Relaxed structures from a DFT study of the gas-phase abstraction MoO2Br2 + GeH3 → MoO2Br + GeH3Br

They can include metastable forms and fragments. Learned potentials proposed many of the starting structures.

An intermediate (2 Br, 1 Ge, 3 H, 1 Mo and 2 O atoms, doublet), relaxed in ωB97X-D3(BJ):
9
pbc="F F F"
Mo 0.428 -0.556 1.553
Br -1.023 -0.6 3.53
Br -1.599 -0.46 -0.044
O 1.209 0.91 1.232
O 1.31 -1.964 1.29
Ge -0.226 0.559 -1.697
H -0.033 1.978 -1.189
H -1.084 0.449 -2.957
H 1.019 -0.315 -1.718

The reactants' complex (2 Br, 1 Ge, 3 H, 1 Mo and 2 O atoms, doublet), relaxed in ωB97X-D3(BJ):
9
pbc="F F F"
Mo 0.154 -0.601 1.304
Br -1.053 1.491 1.547
Br -0.424 -2.339 -0.289
O 1.785 -0.307 1.248
O -0.22 -1.354 2.749
Ge -0.056 0.643 -1.358
H -1.525 0.6 -1.774
H 0.857 -0.197 -2.257
H 0.482 2.065 -1.17
